DFT results

r²SCAN predicts that LaCuSe2 (C2/m) has a theoretical direct band gap of 1.786 eV. HSE06+D3 predicts that PS (C2/c, No. 15) (3 GPa) has a theoretical direct band gap of 2.636 eV. r²SCAN predicts that Cs2K2ZnSb2 (R-3m) has a theoretical direct band gap of 1.541 eV. HSE06 predicts that CdSnS2 (C2/m, No. 12) (biaxially strained by +1.2% in the (001) plane) has a theoretical direct band gap of 1.090 eV. SCAN+rVV10 gives zinc-blende LiI (F-43m) a theoretical direct band gap of 5.067 eV. Experimentally, LiI (rock salt, Fm-3m) has a band gap of 6.1 eV (mostly low-temperature values). HSE06 gives rhombohedral perovskite cesium germanium bromide (at the lattice parameters of CsGeCl3) (remark: doubtful: the cell's symmetry or starting geometry may have kept it from a lower structure) a theoretical direct band gap of 0.992 eV. HSE06 gives GeSi5 (I-4m2, No. 119) (-0.8% strain applied along the [001] axis) a theoretical direct band gap of 1.089 eV. MS-B86bl gives Cd2Zn3O5 (R3m) a theoretical direct band gap of 0.166 eV. Experiment gives Cd0.4Zn0.6O (alloy, wurtzite, P63mc) an optical gap of 2.95 eV (direct, electrodeposited polycrystalline film, optical transmission). HSE06 predicts that K2SrCd2S4 (C2/m, No. 12) (at the lattice parameters of K2SrZn2S4) has a theoretical direct band gap of 2.826 eV. HSE06 predicts that gallium nitride (+2.4% strain applied along the [11-20] axis) has a theoretical direct band gap of 3.101 eV, a strain-induced change in total energy of 6.210 meV/atom and a uniaxial stress (tension positive) of 7.138 GPa. In the lab, unstrained GaN (2H, P63mc) shows a band gap of 3.39 eV (direct). DD-RSH-CAM gives ScIn2GaN4 (C2/m, No. 12) (biaxially strained by -1.5% in the (010) plane) a theoretical direct band gap of 2.504 eV. r2SCAN+SOC predicts that CaB2HfO6 (R-3c, No. 167) has a theoretical direct band gap of 5.730 eV.